| Compound | Symmetry | Method | Calculated E<sub>gap</sub> [eV] |
|---|---|---|---|
| TlCe(SO<sub>4</sub>)<sub>2</sub> | R-3m | HSE | 4.83 |
| Ni4CoPdSe8 | F-43m | HSE | 0.00 |
| Hf<sub>2</sub>Se<sub>3</sub> | P2<sub>1</sub>/m | HSE | 0.00 |
| Hf<sub>2</sub>Ru<sub>5</sub>GeB<sub>2</sub> | P4/mbm | HSE | 0.00 |
| In4SnSe7 | Pc | HSE | 2.16 |
| C<sub>20</sub>H<sub>12</sub>MnN<sub>2</sub>O<sub>4</sub> | C2/c | r²SCAN+rVV10 | 1.06 |
| CeScI6 | P-31m | HSE | 2.40 |
| MgZnSeS | P3m1 | GW (G₀W₀@r²SCAN) | 3.64 |
| Ba5In2Sb6 | Pbam | HSE | 0.45 |
| EuTi(BO<sub>3</sub>)<sub>2</sub> | R-3 | HSE | 0.94 |
| Rb<sub>2</sub>AsI<sub>5</sub> | I4mm | HSE | 2.61 |
| MnCr<sub>2</sub>Se<sub>4</sub> | Fd-3m | HSE | 1.07 |
| SrYBS<sub>4</sub> | P2<sub>1</sub>/m | HSE | 2.63 |
| CsAgSiO3 | C2/m | HSE | 3.64 |
| K<sub>14</sub>Cd<sub>9</sub>Tl<sub>21</sub> | P-62m | r²SCAN | 0.00 |
| SrCa<sub>2</sub>Fe<sub>6</sub>As<sub>6</sub> | C2/m | HSE | 0.09 |